DFT results

Compound	Space group	Functional	Computed band gap [eV]
BaCeO$_2$(O$_2$)	P4$_2$/mmc	HSE06	3.68